{"compound": "NiBi2", "space_group": "C2/m", "method": "r2SCAN meta-GGA", "charge-current spin polarization Pj (majority spin positive) [%]": 0.0, "ωp,min over all directions [eV]": 3.39, "max. eigenvalue of the ωp tensor [eV]": 4.78, "resistivity × mean free path (ρλ) [10⁻¹⁶ Ω m²]": 17.7, "ρλ along the best axis [10⁻¹⁶ Ω m²]": 13.0, "resistivity–mean free path product along the least favorable axis [10⁻¹⁶ Ω m²]": 25.8}
{"compound": "Lu2IrSi3", "space_group": "#191", "method": "r²SCAN+rVV10", "charge-current spin polarization Pj (majority spin positive) [%]": 0.0, "r.m.s. velocity on the Fermi surface [10⁵ m/s]": 5.62, "ωp,min over all directions [eV]": 3.15, "resistivity × mean free path (ρλ) [10⁻¹⁶ Ω m²]": 20.7, "ρλ along the best axis [10⁻¹⁶ Ω m²]": 12.7, "resistivity–mean free path product along the least favorable axis [10⁻¹⁶ Ω m²]": 29.9}
{"compound": "LuRuB2", "space_group": "#62", "method": "r2SCAN meta-GGA", "charge-current spin polarization Pj (majority spin positive) [%]": 0.0, "ωp,min over all directions [eV]": 2.00, "max. eigenvalue of the ωp tensor [eV]": 2.21, "resistivity × mean free path (ρλ) [10⁻¹⁶ Ω m²]": 22.3, "ρλ along the best axis [10⁻¹⁶ Ω m²]": 20.2, "resistivity–mean free path product along the least favorable axis [10⁻¹⁶ Ω m²]": 24.1}
{"compound": "CaTaN2", "space_group": "#166", "method": "r2SCAN meta-GGA", "charge-current spin polarization Pj (majority spin positive) [%]": 0.0}
{"compound": "NaGa5Ge", "space_group": "#129", "method": "r²SCAN+rVV10", "charge-current spin polarization Pj (majority spin positive) [%]": 0.0, "r.m.s. velocity on the Fermi surface [10⁵ m/s]": 9.18, "ωp,min over all directions [eV]": 2.06, "resistivity × mean free path (ρλ) [10⁻¹⁶ Ω m²]": 12.0, "ρλ along the best axis [10⁻¹⁶ Ω m²]": 8.4, "resistivity–mean free path product along the least favorable axis [10⁻¹⁶ Ω m²]": 81.8}
{"compound": "WTe2I", "space_group": "Pmmn", "method": "r²SCAN+rVV10", "charge-current spin polarization Pj (majority spin positive) [%]": 0.0, "r.m.s. velocity on the Fermi surface [10⁵ m/s]": 6.59, "ωp,min over all directions [eV]": 0.59, "resistivity × mean free path (ρλ) [10⁻¹⁶ Ω m²]": 29.7, "ρλ along the best axis [10⁻¹⁶ Ω m²]": 16.5, "resistivity–mean free path product along the least favorable axis [10⁻¹⁶ Ω m²]": 278.3}
{"compound": "PdH", "space_group": "P3m1", "method": "r2SCAN meta-GGA", "charge-current spin polarization Pj (majority spin positive) [%]": 0.0}
{"compound": "LiAuAl2", "space_group": "#225", "method": "r2SCAN meta-GGA", "charge-current spin polarization Pj (majority spin positive) [%]": 0.0, "ωp,min over all directions [eV]": 4.75, "max. eigenvalue of the ωp tensor [eV]": 4.75, "resistivity × mean free path (ρλ) [10⁻¹⁶ Ω m²]": 20.6, "ρλ along the best axis [10⁻¹⁶ Ω m²]": 20.6, "resistivity–mean free path product along the least favorable axis [10⁻¹⁶ Ω m²]": 20.6}
{"compound": "K6Au3S2", "space_group": "#71", "method": "r2SCAN meta-GGA", "charge-current spin polarization Pj (majority spin positive) [%]": 0.0, "ωp,min over all directions [eV]": 0.38, "max. eigenvalue of the ωp tensor [eV]": 3.45, "resistivity × mean free path (ρλ) [10⁻¹⁶ Ω m²]": 60.7, "ρλ along the best axis [10⁻¹⁶ Ω m²]": 40.9, "electron group velocity at the Fermi surface [10⁵ m/s]": 8.51}
{"compound": "Li3Cu4CoO8", "space_group": "#12", "method": "r2SCAN meta-GGA", "charge-current spin polarization Pj (majority spin positive) [%]": -15, "ωp,min over all directions [eV]": 1.02, "max. eigenvalue of the ωp tensor [eV]": 2.98, "resistivity × mean free path (ρλ) [10⁻¹⁶ Ω m²]": 28.9, "ρλ along the best axis [10⁻¹⁶ Ω m²]": 15.9, "resistivity–mean free path product along the least favorable axis [10⁻¹⁶ Ω m²]": 96.4}
{"compound": "La4Pt2Au", "space_group": "I-42d", "method": "r2SCAN meta-GGA", "charge-current spin polarization Pj (majority spin positive) [%]": 0.0, "ωp,min over all directions [eV]": 1.57, "max. eigenvalue of the ωp tensor [eV]": 1.75, "resistivity × mean free path (ρλ) [10⁻¹⁶ Ω m²]": 29.9, "ρλ along the best axis [10⁻¹⁶ Ω m²]": 29.0, "resistivity–mean free path product along the least favorable axis [10⁻¹⁶ Ω m²]": 32.1}
{"compound": "1T-silicon ditelluride", "space_group": "#164", "method": "r²SCAN+D4", "charge-current spin polarization Pj (majority spin positive) [%]": 0.0, "r.m.s. velocity on the Fermi surface [10⁵ m/s]": 4.79, "ωp,min over all directions [eV]": 1.55, "max. eigenvalue of the ωp tensor [eV]": 3.98, "resistivity × mean free path (ρλ) [10⁻¹⁶ Ω m²]": 23.7, "ρλ along the best axis [10⁻¹⁶ Ω m²]": 17.1}
{"compound": "Nb5B8F2", "space_group": "P-3m1", "method": "r2SCAN meta-GGA", "charge-current spin polarization Pj (majority spin positive) [%]": 0.0}
{"compound": "Os2TiAl", "space_group": "#225", "method": "r2SCAN meta-GGA", "charge-current spin polarization Pj (majority spin positive) [%]": 0.0, "ωp,min over all directions [eV]": 4.80, "max. eigenvalue of the ωp tensor [eV]": 4.80, "resistivity × mean free path (ρλ) [10⁻¹⁶ Ω m²]": 9.9, "ρλ along the best axis [10⁻¹⁶ Ω m²]": 9.9, "resistivity–mean free path product along the least favorable axis [10⁻¹⁶ Ω m²]": 9.9}
{"compound": "Sc2MgGa2", "space_group": "#127", "method": "r2SCAN meta-GGA", "charge-current spin polarization Pj (majority spin positive) [%]": 0.0, "ωp,min over all directions [eV]": 2.95, "max. eigenvalue of the ωp tensor [eV]": 4.22, "resistivity × mean free path (ρλ) [10⁻¹⁶ Ω m²]": 16.4, "ρλ along the best axis [10⁻¹⁶ Ω m²]": 10.5, "resistivity–mean free path product along the least favorable axis [10⁻¹⁶ Ω m²]": 22.8}
{"compound": "Lu4ReTe2", "space_group": "#140", "method": "r²SCAN+rVV10", "charge-current spin polarization Pj (majority spin positive) [%]": 0.0, "r.m.s. velocity on the Fermi surface [10⁵ m/s]": 3.75, "ωp,min over all directions [eV]": 0.88, "resistivity × mean free path (ρλ) [10⁻¹⁶ Ω m²]": 33.7, "ρλ along the best axis [10⁻¹⁶ Ω m²]": 12.6, "resistivity–mean free path product along the least favorable axis [10⁻¹⁶ Ω m²]": 203.6}
{"compound": "HgIn", "space_group": "#166", "method": "r²SCAN+rVV10", "charge-current spin polarization Pj (majority spin positive) [%]": 0.0, "r.m.s. velocity on the Fermi surface [10⁵ m/s]": 14.29, "ωp,min over all directions [eV]": 9.13, "resistivity × mean free path (ρλ) [10⁻¹⁶ Ω m²]": 8.4, "ρλ along the best axis [10⁻¹⁶ Ω m²]": 7.8, "resistivity–mean free path product along the least favorable axis [10⁻¹⁶ Ω m²]": 8.7}
{"compound": "BaMo2As2", "space_group": "#8", "method": "r²SCAN+rVV10", "charge-current spin polarization Pj (majority spin positive) [%]": 0.0, "r.m.s. velocity on the Fermi surface [10⁵ m/s]": 1.98, "ωp,min over all directions [eV]": 0.85, "resistivity × mean free path (ρλ) [10⁻¹⁶ Ω m²]": 57.9, "ρλ along the best axis [10⁻¹⁶ Ω m²]": 33.6, "resistivity–mean free path product along the least favorable axis [10⁻¹⁶ Ω m²]": 115.2}
{"compound": "MoRuP", "space_group": "Pnma", "method": "r2SCAN meta-GGA", "charge-current spin polarization Pj (majority spin positive) [%]": 0.0, "ωp,min over all directions [eV]": 1.93, "max. eigenvalue of the ωp tensor [eV]": 2.38, "resistivity × mean free path (ρλ) [10⁻¹⁶ Ω m²]": 29.0, "ρλ along the best axis [10⁻¹⁶ Ω m²]": 21.4, "resistivity–mean free path product along the least favorable axis [10⁻¹⁶ Ω m²]": 42.7}
{"compound": "ThAlH2", "space_group": "#63", "method": "r²SCAN+rVV10", "charge-current spin polarization Pj (majority spin positive) [%]": 0.0, "r.m.s. velocity on the Fermi surface [10⁵ m/s]": 6.15, "ωp,min over all directions [eV]": 3.36, "resistivity × mean free path (ρλ) [10⁻¹⁶ Ω m²]": 13.2, "ρλ along the best axis [10⁻¹⁶ Ω m²]": 9.1, "resistivity–mean free path product along the least favorable axis [10⁻¹⁶ Ω m²]": 24.2}
{"compound": "TaIr2B2", "space_group": "Cc", "method": "r2SCAN meta-GGA", "charge-current spin polarization Pj (majority spin positive) [%]": 0.0, "ωp,min over all directions [eV]": 1.91, "max. eigenvalue of the ωp tensor [eV]": 3.03, "resistivity × mean free path (ρλ) [10⁻¹⁶ Ω m²]": 23.5, "ρλ along the best axis [10⁻¹⁶ Ω m²]": 18.8, "resistivity–mean free path product along the least favorable axis [10⁻¹⁶ Ω m²]": 42.1}
{"compound": "ThPd", "space_group": "#63", "method": "r2SCAN meta-GGA", "charge-current spin polarization Pj (majority spin positive) [%]": 0.0}
{"compound": "ZrSb", "space_group": "Cmcm", "method": "r²SCAN+rVV10", "charge-current spin polarization Pj (majority spin positive) [%]": 0.0, "r.m.s. velocity on the Fermi surface [10⁵ m/s]": 2.39, "ωp,min over all directions [eV]": 1.96, "resistivity × mean free path (ρλ) [10⁻¹⁶ Ω m²]": 30.9, "ρλ along the best axis [10⁻¹⁶ Ω m²]": 29.7, "resistivity–mean free path product along the least favorable axis [10⁻¹⁶ Ω m²]": 33.2}
{"compound": "Nb2Al", "space_group": "#139", "method": "r2SCAN meta-GGA", "charge-current spin polarization Pj (majority spin positive) [%]": -10, "ωp,min over all directions [eV]": 3.63, "max. eigenvalue of the ωp tensor [eV]": 4.46, "resistivity × mean free path (ρλ) [10⁻¹⁶ Ω m²]": 14.5, "bulk resistivity × electron MFP along the best axis [10⁻¹⁶ Ω m²]": 11.4, "resistivity–mean free path product along the least favorable axis [10⁻¹⁶ Ω m²]": 16.7}
{"compound": "Ru3Rh3Ge8", "space_group": "#82", "method": "r2SCAN meta-GGA", "charge-current spin polarization Pj (majority spin positive) [%]": 0.0, "ωp,min over all directions [eV]": 1.63, "max. eigenvalue of the ωp tensor [eV]": 2.45, "resistivity × mean free path (ρλ) [10⁻¹⁶ Ω m²]": 32.0, "ρλ along the best axis [10⁻¹⁶ Ω m²]": 22.9, "resistivity–mean free path product along the least favorable axis [10⁻¹⁶ Ω m²]": 40.0}
{"compound": "La3Si3F2", "space_group": "Cmcm", "method": "GGA-PBEsol", "charge-current spin polarization Pj (majority spin positive) [%]": 10, "middle plasma frequency divided by the lowest": 4.3}
{"compound": "Y2Ni2Al", "space_group": "#71", "method": "r2SCAN meta-GGA", "charge-current spin polarization Pj (majority spin positive) [%]": 0.0, "ωp,min over all directions [eV]": 2.64, "max. eigenvalue of the ωp tensor [eV]": 4.88, "resistivity × mean free path (ρλ) [10⁻¹⁶ Ω m²]": 15.2, "ρλ along the best axis [10⁻¹⁶ Ω m²]": 10.9, "resistivity–mean free path product along the least favorable axis [10⁻¹⁶ Ω m²]": 26.7}
{"compound": "Pd2B", "space_group": "Pnnm", "method": "r2SCAN meta-GGA", "charge-current spin polarization Pj (majority spin positive) [%]": 0.0, "ωp,min over all directions [eV]": 4.23, "max. eigenvalue of the ωp tensor [eV]": 7.06, "resistivity × mean free path (ρλ) [10⁻¹⁶ Ω m²]": 12.0, "ρλ along the best axis [10⁻¹⁶ Ω m²]": 7.8, "resistivity–mean free path product along the least favorable axis [10⁻¹⁶ Ω m²]": 22.3}
{"compound": "Sc3Ru", "space_group": "I-42m", "method": "r2SCAN meta-GGA", "charge-current spin polarization Pj (majority spin positive) [%]": -26, "ωp,min over all directions [eV]": 1.50, "max. eigenvalue of the ωp tensor [eV]": 1.93, "resistivity × mean free path (ρλ) [10⁻¹⁶ Ω m²]": 32.4, "ρλ along the best axis [10⁻¹⁶ Ω m²]": 27.3, "resistivity–mean free path product along the least favorable axis [10⁻¹⁶ Ω m²]": 35.7}
{"compound": "HfNbSb", "space_group": "#62", "method": "r2SCAN meta-GGA", "charge-current spin polarization Pj (majority spin positive) [%]": 0.0, "ωp,min over all directions [eV]": 2.66, "max. eigenvalue of the ωp tensor [eV]": 3.42, "resistivity × mean free path (ρλ) [10⁻¹⁶ Ω m²]": 22.2, "ρλ along the best axis [10⁻¹⁶ Ω m²]": 18.7, "resistivity–mean free path product along the least favorable axis [10⁻¹⁶ Ω m²]": 29.0}
{"compound": "La3Si3Cl2", "space_group": "C2/m", "method": "r²SCAN+rVV10", "charge-current spin polarization Pj (majority spin positive) [%]": 0.0, "r.m.s. velocity on the Fermi surface [10⁵ m/s]": 3.34, "ωp,min over all directions [eV]": 0.62, "resistivity × mean free path (ρλ) [10⁻¹⁶ Ω m²]": 51.2, "ρλ along the best axis [10⁻¹⁶ Ω m²]": 22.8, "resistivity–mean free path product along the least favorable axis [10⁻¹⁶ Ω m²]": 325.8}
{"compound": "Zr2BBr2", "space_group": "#166", "method": "r²SCAN+rVV10", "charge-current spin polarization Pj (majority spin positive) [%]": 0.0, "r.m.s. velocity on the Fermi surface [10⁵ m/s]": 6.51, "ωp,min over all directions [eV]": 0.56, "resistivity × mean free path (ρλ) [10⁻¹⁶ Ω m²]": 25.0, "ρλ along the best axis [10⁻¹⁶ Ω m²]": 16.8, "max. eigenvalue of the ωp tensor [eV]": 4.37}